Crystal; Symmetry; System; Functional; Remark; Result
SiS2; P6_322, No. 182; -; HSE06; -; lowest zone-center optical phonon frequency (negative if imaginary) -171.8 cm⁻¹
Mg6HgS6Se; R3m; -; PBEsol; -; lowest zone-center optical phonon frequency (negative if imaginary) 22.31 cm⁻¹
WAlN3; P2_1/m, No. 11; -; PET-MAD-S 1.6 (machine-learned potential); -; lowest zone-center optical phonon frequency (negative if imaginary) 73.95 cm⁻¹
MgO2; Pa-3; -; PBEsol; -; lowest zone-center optical phonon frequency (negative if imaginary) 216.1 cm⁻¹
phi-In2Ag; I4/mcm, No. 140; -; HSE06; -; lowest zone-center optical phonon frequency (negative if imaginary) 52.20 cm⁻¹
IrTa; Cmmm, No. 65; -; HSE12s; -; lowest zone-center optical phonon frequency (negative if imaginary) 47.53 cm⁻¹
TaGe2; Fddd, No. 70; -; PBEsol; -; lowest zone-center optical phonon frequency (negative if imaginary) 95.18 cm⁻¹
Mg2V2O7; C2/m; -; PET-MAD-S 1.6+D3(BJ) (machine-learned potential); -; lowest zone-center optical phonon frequency (negative if imaginary) 98.62 cm⁻¹
rutile SnO2; P42/mnm; +0.8% uniaxial strain along [110]; rigid-ion Morse (force field); -; lowest zone-center optical phonon frequency (negative if imaginary) 171.1 cm⁻¹
SnGe7C4; P3m1, No. 156; -0.5% uniaxial strain along [11-20]; PET-MAD-S 1.6 (machine-learned potential); -; lowest zone-center optical phonon frequency (negative if imaginary) 51.33 cm⁻¹
WMo3N2; Pmm2, No. 25; +2% uniaxial strain along [001]; r²SCAN; -; lowest zone-center optical phonon frequency (negative if imaginary) 125.4 cm⁻¹
IrIn6; P4/mmm; at 4 GPa; r²SCAN; -; lowest zone-center optical phonon frequency (negative if imaginary) 31.21 cm⁻¹
NiAs-type MgTe; P6_3/mmc, No. 194; +1.5% biaxial strain in the (11-20) plane; AM05; -; "lowest zone-center optical phonon frequency (negative if imaginary) 88.82 cm⁻¹; average high-frequency dielectric constant 9.050; long-wavelength refractive index n∞ averaged over polarisation directions 3.008"
Zn2Cd3Se2Te3; R3m, No. 160; +0.75% biaxial strain in the (0001) plane; PBEsol; -; lowest zone-center optical phonon frequency (negative if imaginary) 23.83 cm⁻¹
ZrHfS4; P2/m, No. 10; -3% uniaxial strain along [010], other dimensions held; SevenNet-0+D3(BJ) (machine-learned potential); -; lowest zone-center optical phonon frequency (negative if imaginary) 30.01 cm⁻¹
Hf3Se4Te2; C2/m, No. 12; -3% biaxial strain in the (100) plane; r²SCAN+D3(BJ); -; lowest zone-center optical phonon frequency (negative if imaginary) 52.32 cm⁻¹
Ba3IrO6; C2/m; -; PBEsol; not the ground state; lowest zone-center optical phonon frequency (negative if imaginary) 68.07 cm⁻¹
Pb2Ge2STe3; R3m, No. 160; -; HSE06; -; lowest zone-center optical phonon frequency (negative if imaginary) 29.55 cm⁻¹
inverse perovskite InTi3N; -; -; vdW-DF3-opt1; -; lowest zone-center optical phonon frequency (negative if imaginary) 168.6 cm⁻¹
Mn2BaP2; P-3m1, No. 164; -; PBEsol; -; lowest zone-center optical phonon frequency (negative if imaginary) 109.3 cm⁻¹
NiTe2; Pnnm; -; PET-OMat-S (machine-learned potential); -; lowest zone-center optical phonon frequency (negative if imaginary) 74.21 cm⁻¹
ZnHg3STe3; R3m, No. 160; +1.2% biaxial strain in the (11-20) plane; Stillinger-Weber (force field); -; lowest zone-center optical phonon frequency (negative if imaginary) 54.30 cm⁻¹
Ga5N4Sb; Imm2, No. 44; on the lattice of Ga5N4As; PET-MAD-S 1.6 (machine-learned potential); -; lowest zone-center optical phonon frequency (negative if imaginary) 77.34 cm⁻¹
Al4YZn; P-3m1, No. 164; -; PET-OMat-S (machine-learned potential); -; lowest zone-center optical phonon frequency (negative if imaginary) -47.33 cm⁻¹
MgPd2In; Fm-3m; on the lattice of TiPd2In; HISS; -; lowest zone-center optical phonon frequency (negative if imaginary) 115.2 cm⁻¹
Rb2GeClBr3; Immm, No. 71; -; MACE-MPA-0 (machine-learned potential); -; lowest zone-center optical phonon frequency (negative if imaginary) -124.2 cm⁻¹
L12 PtFe3; Pm-3m, No. 221; +2.4% biaxial strain in the (110) plane; PBEsol; -; lowest zone-center optical phonon frequency (negative if imaginary) 127.6 cm⁻¹
ZnHg2MgTe4; R3m, No. 160; -; MACE-MPA-0 (machine-learned potential); -; lowest zone-center optical phonon frequency (negative if imaginary) 21.94 cm⁻¹
GaLaSe2; P2_1, No. 4; +3% biaxial strain in the (001) plane, other dimensions held; PBEsol; -; lowest zone-center optical phonon frequency (negative if imaginary) 41.81 cm⁻¹
FeZrCa2O6; Fm-3m, No. 225; on the lattice of Ba2ZrFeO6; PBEsol; doubtful; lowest zone-center optical phonon frequency (negative if imaginary) -158.4 cm⁻¹
CuLaS2; P3m1, No. 156; at 2 GPa; PBEsol; -; "lowest zone-center optical phonon frequency (negative if imaginary) 82.37 cm⁻¹; average high-frequency dielectric constant 9.127; long-wavelength refractive index n∞ averaged over polarisation directions 3.021; birefringence Δn (ne − no) -0.005"
AlY5N6; Cmmm, No. 65; on the lattice of Sc5AlN6; PBEsol; -; lowest zone-center optical phonon frequency (negative if imaginary) -264.1 cm⁻¹